* O-doped layered hexagonal Al0.75Sc0.25N, held flat, with O on 6.25% of anion sites and 2.08% of cation sites vacant for compensation, epitaxially strained to the (0001) plane of the wurtzite phase at -2% biaxial strain, single Al35Sc12N45O3 SQS: r²SCAN (remark: the same calculation in HSE06 missed its lab check) theoretical band gap (counting any defect levels) 2.36 eV
* wz-AlN:Sr,Hf with 25% Sr and 25% Hf as percentages of all cation sites, unstressed, one Al24Sr12Hf12N48 SQS, +P to −P along the lowest unconstrained path located, 48 f.u. switched: HSE06 on r²SCAN+rVV10 geometries theoretical band gap (at the transition state) 2.39 eV
* rs-GaN with 8.33 cation% Be and 8.33 cation% Sn, stress-free, Ga40Be4Sn4N48 SQS supercell, one configuration: HSE06 on r²SCAN+rVV10 geometries (remark: this method missed its lab check) theoretical band gap (counting any defect levels) 2.23 eV
* vertically stacked bilayer of ZrSSe over ZrSe2 (ZrSSe ordered S-Zr-Se from below) in AbC BcA stacking, stacking listed bottom to top, anions in uppercase, layers strained to a common in-plane lattice constant: HSE06 on r²SCAN+rVV10 geometries (remark: not checked against measurements) theoretical band gap 1.00 eV
* polar Pca2₁ phase of HfO2 with 6.25 cat.% Lu and compensating vacancies on 1.56% of O sites, (001) film, 0% biaxial strain, one Hf30Lu2O63 SQS, lowest-barrier unconstrained switching path found, 32 f.u.: HSE06 on r²SCAN+rVV10 geometries theoretical band gap (at the transition state) 5.26 eV
* Ba-doped antipolar orthorhombic Pbca Hf0.5Zr0.5O2 with 3.12% Ba on the cation sites and 1.56% charge-compensating O vacancies on the O sites, +3% biaxial strain relative to the polar phase's (001) plane, lowest-energy orientation for this phase, one Zr16Hf15BaO63 SQS cell: PBEsol (remark: not checked against measurements) theoretical band gap (counting any defect levels) 3.79 eV
* P42/nmc tetragonal HfO2, Ho on 6.25% of cation sites, compensating O vacancies on 1.56% of O sites, stress-free, Hf30Ho2O63 SQS supercell, one configuration: HSE06 on r²SCAN+rVV10 geometries (remark: not checked against measurements; 4f levels left out) theoretical band gap (counting any defect levels) 6.09 eV
* (Ge, Sn) co-doped monoclinic ZrO2 (P21/c) with 3.12% Ge and 3.12% Sn on the cation sites, stress-free, Zr30GeSnO64 SQS supercell, one configuration: LDA (remark: not checked against measurements) theoretical band gap (counting any defect levels) 3.34 eV
* tetragonal P42/nmc ZrO2 with Sc and V substituting 3.12% and 3.12% of the cations, respectively, stress-free, Zr30ScVO64 SQS supercell, one configuration: HSE06 on r²SCAN+rVV10 geometries (remark: not checked against measurements) theoretical band gap (counting any defect levels) 4.07 eV
* a (100) superlattice of anatase TiO2 and SiO2, 2 and 1 cation planes in turn, stress-free, space group P1: HSE06 on r²SCAN+rVV10 geometries (remark: not checked against measurements) theoretical band gap 3.78 eV
* Ruddlesden-Popper Ba4Hf3O10, (001) film at 0% biaxial strain, space group I4/mmm: LDA (remark: not checked against measurements; its symmetry isn't settled) theoretical band gap 3.54 eV
* cerium-doped HfO2, monoclinic P21/c polymorph, 12.5% cation-site doping, -2% biaxial strain relative to the polar phase's (001) plane, lowest-energy orientation for this phase, one Hf28Ce4O64 SQS cell: r²SCAN (remark: not checked against measurements; the monoclinic phase is strongly distorted) theoretical band gap (counting any defect levels) 2.54 eV
* polar orthorhombic (Pca21) ZrO2 with La on 6.25% of the cation sites and Ta on 6.25% of the cation sites, (001) film at +2% biaxial strain, one quasi-random Zr28La2Ta2O64 cell, uniform polarization reversal with oxygen crossing the cation planes, through Pbcm: HSE06 on r²SCAN+rVV10 geometries theoretical band gap (at the transition state) 4.94 eV
* ZnS (wurtzite), Ca content 25% of cation sites, stress-free, Zn36Ca12S48 SQS supercell, one configuration: r²SCAN+rVV10 (remark: the same calculation in HSE06 missed its lab check) theoretical band gap (counting any defect levels) 2.77 eV
* polar Pca2₁ phase of ZrO2 with 6.25 cat.% Mg and compensating vacancies on 3.12% of O sites, (001) film, 0% biaxial strain, one Zr30Mg2O62 SQS, lowest-barrier unconstrained switching path found, 32 f.u.: HSE06 on r²SCAN+rVV10 geometries (remark: the polar phase is strongly distorted) theoretical band gap (at the transition state) 5.48 eV
* Sr-doped antipolar orthorhombic Pbca Hf0.5Zr0.5O2 with 3.12% Sr on the cation sites and 1.56% charge-compensating O vacancies on the O sites, +2% biaxial strain relative to the polar phase's (001) plane, lowest-energy orientation for this phase, one Zr16Hf15SrO63 SQS cell: HSE06 on r²SCAN+rVV10 geometries (remark: not checked against measurements) theoretical band gap (counting any defect levels) 5.54 eV